We ran DFT-r2SCAN on ScHfCoCu (F-43m) and found that its mean spins by Hirshfeld partitioning (Co) is 1.26 μB.

When K2VTe3 (P-1) is calculated with DFT-r2SCAN (remark: The state that began with all its spins parallel has moments of quite other sizes, and lies 27 meV per spin above this order in r2SCAN+rVV10, which is far less than in the model. So its spins don't follow the model, and none of these values can be relied on), the mean spins by Hirshfeld partitioning (V) is 0.94 μB.

When RuIrO4 (Cmmm) is calculated with DFT-r2SCAN, the mean spins by Hirshfeld partitioning (Ru) is 0.66 μB.

When Sc2FeAu (P4/mmm) is calculated with DFT-r2SCAN, the mean spins by Hirshfeld partitioning (Fe) is 2.02 μB.

We ran DFT-r2SCAN on Sc5CoRu4 (P4/mmm) and found that its mean spins by Hirshfeld partitioning (Co) is 1.03 μB.

We ran DFT-r2SCAN on V2Ni3Rh3 (Pmmm) and found that its mean spins by Hirshfeld partitioning (V) is 0.65 μB.

When TiFeAl (Pnma) is calculated with DFT-r2SCAN, the mean spins by Hirshfeld partitioning (Fe) is 1.94 μB.

We ran DFT-r2SCAN on CrRh6Cu (P4/mmm) (remark: With all its spins parallel, the crystal lies 1.7 meV per spin above this order in r2SCAN, which is far more than in the model. So its spins don't follow the model, and none of these values can be relied on) and found that its mean spins by Hirshfeld partitioning (Cr) is 2.43 μB.

When VPd5Pt6 (Immm) is calculated with DFT-r2SCAN, the mean spins by Hirshfeld partitioning (V) is 0.65 μB.

When Ta6MoFe (I4/mmm) is calculated with DFT-r2SCAN, the mean spins by Hirshfeld partitioning (Fe) is 1.59 μB.

When Sc5CoIn2 (Pbam) is calculated with DFT-r2SCAN, the mean spins by Hirshfeld partitioning (Co) is 1.43 μB.

We ran DFT-r2SCAN on Hf2FeRu (P4/mmm) and found that its mean spins by Hirshfeld partitioning (Fe) is 1.11 μB.